DFT results

compound, system, theory, remark, result
methyl-functionalized amorphous SiO₂ (model of SiOCH) with 2.8 Si-CH₃/nm² and 1.4 OH/nm², "reaction O-H* + Ir(MeCp)(chd) → O-Ir(MeCp)(chd·H)* (Ir(MeCp)(chd) = (1,3-cyclohexadiene)(methylcyclopentadienyl)iridium), 1.45 nm² cell, gas at 10 Pa", transition-state theory on rev-vdW-DF2//r2SCAN+rVV10, this method missed its lab check on sticking probabilities; one patch of a glass that a learned potential made; the slab may have a lower form, "Arrhenius activation energy of the reaction from the adsorbed state (250 °C) 1.30 eV; log10 of the rate constant of the reaction from the adsorbed state in s⁻¹ (250 °C) -1.1; log10 of the reverse rate constant in s⁻¹ (250 °C) 3.1; log10 of the forward rate per site in s⁻¹, ignoring the reverse reaction (250 °C) -9.2"
bare Ru(0001) surface, "reaction Ru(EtCp)2 → C14H17Ru* + H* (by C-H scission; Ru(EtCp)2 = bis(ethylcyclopentadienyl)ruthenium) at a full inhibitor layer of (tert-butyl)(dimethylamino)dimethylsilane (bound by SiMe2(tBu)(NMe2) → SiC8H20N* + ½ H2; 1.9 per nm²), less one molecule per cell,, 1.57 nm² cell, gas at 10 Pa", transition-state theory on r2SCAN+rVV10, "not checked against measurements; an unconfirmed saddle; the inhibitors move aside, over an unknown barrier; with estimated vibrations", Arrhenius activation energy of the reaction from the adsorbed state (250 °C) 0.34 eV; log10 of the prefactor of the reaction from the adsorbed state in s⁻¹ (250 °C) 13.1; log10 of the rate constant of the reaction from the adsorbed state in s⁻¹ (250 °C) 9.8; log10 of the reverse rate constant in s⁻¹ (250 °C) 6.3; log10 of the reaction probability per collision (250 °C) 0.0
"hydroxylated monoclinic HfO2(-111), with 2.3 terminal OH and 2.3 bridging OH per nm²", "reaction Ru(tmm)(CO)3 → Ru(tmm)(CO)2* + CO (Ru(tmm)(CO)3 = tricarbonyl(trimethylenemethane)ruthenium), 1.31 nm² cell, gas at 10 Pa", transition-state theory on ωB97M-V//r2SCAN+rVV10, r2SCAN+rVV10 missed its lab check on sticking probabilities, Arrhenius activation energy of the reaction from the adsorbed state (250 °C) 1.50 eV; log10 of the rate constant of the reaction from the adsorbed state in s⁻¹ (250 °C) -1.4; log10 of the reverse rate constant in s⁻¹ (250 °C) 8.6; log10 of the reaction probability per collision (250 °C) -11.1
bare W(110) surface, "reaction Ta(NMe2)5 → Ta(NMe2)4* + NMe2* (Ta(NMe2)5 = pentakis(dimethylamido)tantalum) at a full inhibitor layer of butanethiol (bound by BuSH → C4H9S* + ½ H2; 6.1 per nm²), less one molecule per cell,, 1.48 nm² cell, gas at 10 Pa", transition-state theory on optB88-vdW//r2SCAN+rVV10, "not checked against measurements; from a constrained structure, not a true saddle; the inhibitors move aside, over an unknown barrier; the reference layer relaxed to a lower form; with estimated vibrations", Arrhenius activation energy of the reaction from the adsorbed state (250 °C) 8.04 eV; log10 of the rate constant of the reaction from the adsorbed state in s⁻¹ (250 °C) -67.8; log10 of the reaction probability per collision (250 °C) -79.9
bare Co(0001) surface, "reaction HfCp2Cl2 → C10H9Cl2Hf* + H* (by C-H scission; HfCp2Cl2 = dichlorobis(cyclopentadienyl)hafnium), 0.84 nm² cell, gas at 10 Pa", transition-state theory on optB88-vdW//r2SCAN+rVV10, r2SCAN+rVV10 missed its lab check on sticking probabilities; crowded by its periodic images; the adsorbed molecule has a nearly broken bond; with estimated vibrations, Arrhenius activation energy of the reaction from the adsorbed state (250 °C) 0.81 eV; log10 of the rate constant of the reaction from the adsorbed state in s⁻¹ (250 °C) 4.2
"hydroxylated wurtzite ZnO(0001), with 5.6 bridging OH per nm²", "reaction MoO2Cl2 → MoO2Cl* + Cl* at a full inhibitor layer of (dimethylamino)trimethylsilane (bound by SiMe3(NMe2) + H* → SiC3H9* + C2H7N; 2.8 per nm²), less one molecule per cell,, 1.44 nm² cell, gas at 10 Pa", transition-state theory on optB88-vdW//r2SCAN+rVV10, not checked against measurements; the polar slab has an unscreened field; with estimated vibrations, "Arrhenius activation energy of the reaction from the adsorbed state (400 °C) 0.50 eV; log10 of the rate constant of the reaction from the adsorbed state in s⁻¹ (400 °C) 9.5; log10 of the reverse rate constant in s⁻¹ (400 °C) 6.9; log10 of the forward rate per site in s⁻¹, ignoring the reverse reaction (400 °C) 4.2"
Mo(110) with a (2×1) overlayer of 0.5 ML O in threefold hollow sites, "reaction [C4H9S]* + MoO2Cl2 → Cl* + [C4H9S]MoO2Cl at a full inhibitor layer of butanethiol (bound by BuSH → C4H9S* + ½ H2; 5.0 per nm²), 1.82 nm² cell, gas at 10 Pa", transition-state theory on rev-vdW-DF2//r2SCAN+rVV10, "not checked against measurements; from a constrained structure, not a true saddle; the top may be a constrained point on the way into the layer; with estimated vibrations", Arrhenius activation energy of the reaction from the adsorbed state (400 °C) 1.58 eV; log10 of the rate constant of the reaction from the adsorbed state in s⁻¹ (400 °C) 0.3; log10 of the reverse rate constant in s⁻¹ (400 °C) 12.0; log10 of the reaction probability per collision (400 °C) -12.8
a-Si₃N₄ with 4.3 NH₂/nm² and 4.3 NH/nm², "reaction N-H* + Ru(tmm)(CO)3 → N-Ru(CO)3(tmm·H)* (Ru(tmm)(CO)3 = tricarbonyl(trimethylenemethane)ruthenium) at a full inhibitor layer of pinacolborane (bound by HBpin + H* → BC6H12O2* + H2; 1.7 per nm²), less one molecule per cell,, 1.16 nm² cell, gas at 10 Pa", transition-state theory on r2SCAN+rVV10, not checked against measurements; its edge-sharing tetrahedra may be unusually reactive; one patch of a glass that a learned potential made; the slab has a lower form; with estimated vibrations, "Arrhenius activation energy of the reaction from the adsorbed state (250 °C) 1.09 eV; log10 of the prefactor of the reaction from the adsorbed state in s⁻¹ (250 °C) 13.2; log10 of the rate constant of the reaction from the adsorbed state in s⁻¹ (250 °C) 2.7; log10 of the reverse rate constant in s⁻¹ (250 °C) 7.7; log10 of the forward rate per site in s⁻¹, ignoring the reverse reaction (250 °C) -4.2"
amorphous InGaZnO4 with 6.9 OH per nm², "reaction Ru(PhEt)(Et-chd) → Ru(PhEt)* + Et-chd (Ru(PhEt)(Et-chd) = (1-ethyl-1,4-cyclohexadiene)(ethylbenzene)ruthenium), 1.16 nm² cell, gas at 10 Pa", transition-state theory on HSE06-D3(BJ)//r2SCAN+rVV10, r2SCAN+rVV10 missed its lab check on sticking probabilities; a lower path may exist; crowded by its periodic images; one patch of a glass that a learned potential made; the saddle may be that of another motion; the slab has a lower form; with estimated vibrations, Arrhenius activation energy of the reaction from the adsorbed state (250 °C) 1.67 eV; log10 of the rate constant of the reaction from the adsorbed state in s⁻¹ (250 °C) -2.6
"Si(100)-(2×1), with one H on each dimer atom, carrying the product of Mo(PhEt)2 → Mo(PhEt)* + PhEt (with further changes of bonds)", "reaction MoH2(PhEt)* + H2 → MoH2(H2)* + PhEt, 1.18 nm² cell, gas at 10 Pa", transition-state theory on rev-vdW-DF2//r2SCAN+rVV10, not checked against measurements; a lower path may exist; the precursor's own reaction is doubtful; the products lie above the transition state, Arrhenius activation energy of the reaction from the adsorbed state (250 °C) 1.80 eV; log10 of the rate constant of the reaction from the adsorbed state in s⁻¹ (250 °C) -6.0; log10 of the reaction probability per collision (250 °C) -23.6
bare Rh(111) surface, "reaction MoO2Cl2 → MoO2Cl* + Cl* at a full inhibitor layer of butanethiol (bound by BuSH → C4H9S* + ½ H2; 7.0 per nm²), 0.99 nm² cell, gas at 10 Pa", transition-state theory on rev-vdW-DF2//r2SCAN+rVV10, "not checked against measurements; an inhibitor lifts off the surface, over an unknown barrier; an unconfirmed saddle; includes a rearrangement of the surface; its electronic state is in doubt; r2SCAN+rVV10's magnetism here may be an artefact; the inhibitors move aside, over an unknown barrier; with estimated vibrations", "Arrhenius activation energy of the reaction from the adsorbed state (400 °C) 1.58 eV; log10 of the rate constant of the reaction from the adsorbed state in s⁻¹ (400 °C) 0.7; log10 of the forward rate per site in s⁻¹, ignoring the reverse reaction (400 °C) -9.5"
"amorphous WO3 with 4.1 OH per nm² (a model of tungsten's native oxide), carrying the product of MoF6 → MoF5* + F*", "reaction MoF5* + H2 → MoHF4* + HF, 1.46 nm² cell, gas at 10 Pa", transition-state theory on optB88-vdW//r2SCAN+rVV10, not checked against measurements; a higher saddle may lie on the way; an unconfirmed saddle; one patch of a glass that a learned potential made; the precursor's own reaction is doubtful, Arrhenius activation energy of the reaction from the adsorbed state (250 °C) 1.72 eV; log10 of the rate constant of the reaction from the adsorbed state in s⁻¹ (250 °C) -6.0; log10 of the reaction probability per collision (250 °C) -18.9
bare Ir(111) surface, "reaction [C4H9S]* + MoO2Cl2 → Cl* + [C4H9S]MoO2Cl at a full inhibitor layer of butanethiol (bound by BuSH → C4H9S* + ½ H2; 5.7 per nm²), 1.59 nm² cell, gas at 10 Pa", transition-state theory on optB88-vdW//r2SCAN+rVV10, "not checked against measurements; from a constrained structure, not a true saddle; the top may be a constrained point on the way into the layer; with estimated vibrations", Arrhenius activation energy of the reaction from the adsorbed state (400 °C) 2.59 eV; log10 of the rate constant of the reaction from the adsorbed state in s⁻¹ (400 °C) -7.2; log10 of the reaction probability per collision (400 °C) -19.6
clean (100)-oriented TiN surface, "reaction C4H7O* + H2O → butanal + OH* at a full inhibitor layer of butanal (bound by butanal → C4H7O* + ½ H2; 5.6 per nm²), 1.78 nm² cell, gas at 10 Pa", transition-state theory on r2SCAN+rVV10, this method missed its lab check on layers' densities and losses; includes a rearrangement of the surface, Arrhenius activation energy of the reaction from the adsorbed state (250 °C) 0.61 eV; log10 of the prefactor of the reaction from the adsorbed state in s⁻¹ (250 °C) 13.8; log10 of the rate constant of the reaction from the adsorbed state in s⁻¹ (250 °C) 7.9
amorphous TiO₂ surface with an OH density of 4.1 nm⁻² and chemisorbed O-MoO₂(acac)* formed when MoO₂(acac)2 reacts at O-H* and releases Hacac, "reaction MoO2(acac)* + H2 → MoHO2* + Hacac, 1.46 nm² cell, gas at 10 Pa", transition-state theory on ωB97M-V//r2SCAN+rVV10, not checked against measurements; a higher saddle may lie on the way; one patch of a glass that a learned potential made; the precursor's own reaction is doubtful, Arrhenius activation energy of the reaction from the adsorbed state (250 °C) 1.74 eV; log10 of the rate constant of the reaction from the adsorbed state in s⁻¹ (250 °C) -5.0; log10 of the reverse rate constant in s⁻¹ (250 °C) 3.9; log10 of the reaction probability per collision (250 °C) -18.1
bare Cu(111), "reaction [C7H8N]* + HfCl4 → Cl* + [C7H8N]HfCl3 at a full inhibitor layer of p-toluidine (bound by toluidine → C7H8N* + ½ H2; 4.0 per nm²), less one molecule per cell,, 1.48 nm² cell, gas at 10 Pa", transition-state theory on optB88-vdW//r2SCAN+rVV10, "not checked against measurements; from a constrained structure, not a true saddle; the products lie above the transition state; the top may be a constrained point on the way into the layer; with estimated vibrations", Arrhenius activation energy of the reaction from the adsorbed state (250 °C) 0.70 eV; log10 of the rate constant of the reaction from the adsorbed state in s⁻¹ (250 °C) 6.4; log10 of the reaction probability per collision (250 °C) -5.0